Calculations on SnGaY2(10-1) surface (space group P21/m, no. 11) with r2SCAN yield a γ_surf of 0.88 J/m^2.

With HSE06+D3, we obtain for RuMg3I8 (space group P-3m1, no. 164) a magnetic moment of 0.00 μ_B/atom.

With HSE06, we obtain for TmLuCl6 (space group C2/c) (remark: 4f levels left out) a calculated electronic band gap of 6.36 eV.

Calculations on CoNiBeSi (space group P21) with r2SCAN yield a bulk elastic modulus of 198 GPa.

With r2SCAN+U, we obtain for VCoCuO4 (space group Cmcm, no. 63) an enthalpy of formation of -1.68 eV/atom.

With r2SCAN, we obtain for W2CsO6 (space group Cmmm, no. 65) a shear modulus of 57 GPa and a Young's modulus of 143 GPa.

With r2SCAN, we obtain for TiScO3(010) surface (space group Pnma, no. 62) a γ_surf of 1.45 J/m^2.

With r2SCAN, we obtain for RhBiO3 (space group Cmcm, no. 63) an enthalpy of formation of -1.10 eV/atom.

With r2SCAN, we obtain for Pt4RuNi (space group P3m1, no. 156) a crystal density of 18.06 g/cc, an energy relative to competing phases of 58 meV per atom, an E_coh of 5.63 eV/atom and a N(EF) of 1.01 per eV per atom.

Calculations on Ta3Ca2N6 (space group P63/mcm, no. 193) with r2SCAN (remark: the magnetic order is undecided) yield a maximum on-site magnetic moment of 0.13 μ_B, a volume magnetization μ0M of 0.08 T and a spin polarization ratio at the Fermi energy (absolute value) of 100 %.

With a calculation of effective masses (r2SCAN on HSE06's structure, without spin-orbit coupling), we obtain for BeCN2 (space group Pna21) an electron DOS mass of 1.05 mₑ, a DOS effective mass md* for holes of 0.90 mₑ, an average hole effective mass of 0.76 mₑ, a minimum interband spacing to the next-higher band over near-edge electron states of 0.55 eV, an effective electron mass mn* in the direction of lowest mass of 0.43 mₑ and a largest principal value of the conduction-band effective mass tensor of 1.03 mₑ.

With r2SCAN+rVV10, we obtain for MgCaSe2 (space group R-3m, no. 166) an average volume per atom of 22.9 Å³/atom.